Calculated properties

We ran binary-encounter-Bethe (BEB) theory on Hartree-Fock orbitals with an ωB97M-V threshold on gaseous CoS2 (name: cobalt disulfide) (remark: not checked against measurements; a ground state's spin is unsure) and found that its electron-impact ionization rate coefficient (Maxwellian electrons, kT = 2 eV) is 4.2e-16 m³/s. We ran rev-vdW-DF2 on near-surface diffusion of atomic B into the Ru(101̄0) slab (θ_B = 1.4 atoms/nm², lowest surface minimum → lowest subsurface minimum ≤ 2.15 Å deep) (remark: not checked against measurements) and found that its overall barrier (without zero-point energy) is 1.50 eV, its zero-point correction to the barrier is -0.01 eV and its rate prefactor (300 °C) is 6.4e+12 s⁻¹. We ran rev-vdW-DF2 on r²SCAN+rVV10 geometries on the reaction Hf-O + H2 → Hf-H + H-O of one molecule with one Hf-O bond in HfAl₂O₅ with an amorphous structure (for a single typical 2 Å bond, target Hf 7-fold coordinated by O, leaving O attached to 1 Al and 2 Hf at 103° and 121° to the bond) (remark: barely checked against measurements; a learned potential made the glass; probably about 0.2 eV too low, to judge by coupled cluster on molecules; the search is unsure in glasses with a metal; includes the molecule's move from another atom, where it may react more easily; the attacked bond doesn't fully break) and found that its activation barrier (from the molecule's lowest state beside the bond) is 1.43 eV. We ran r²SCAN+rVV10 on the etch step (*Si)SiF3 + H2O(g) → *SiH + SiF3(OH)(g) (H2O breaking the last Si-Si back bond; once the site has reacted with 2 F2) on F-Si(110) surface with each top Si atom singly terminated (lateral cell size: 1.25 nm²) (remark: may include the relief of strain in an etched pit) and found that its length of the new Si-H bond in the product is 1.48 Å.